F on O's site in amorphous InGaZnO4, at an O site originally bonded to Ga at 1.82 Å, Zn at 2.01 Å, In at 2.11 Å by HISS (remark: a learned potential made the glass; not checked against measurements; one site in one model; one of its charges may have a lower form; the ion has left its site, so it's more like an interstitial near a neutral vacancy; includes a lasting rearrangement of the glass) → transition level ε(+/-) measured down from the CBM -0.18 eV